DFT results

When a near-interface O dangling bond back-bonded to two Hf for amorphous HfO₂ on monolayer WSe₂ (1.4 Å into the a-HfO₂ from interface 2) is calculated with TASK (remark: one site in one model; one charge is only metastable; the same calculation in HSE06 missed its lab check), the defect level (0/-1) above the valence band edge of monolayer WSe₂ is -1.36 eV.